DFT results

monoclinic Y3H3I2ClBr3 (space group Cm, No. 8) by r²SCAN+D3(BJ) => mean Y-site bond distance (CN = 3) 2.225 Å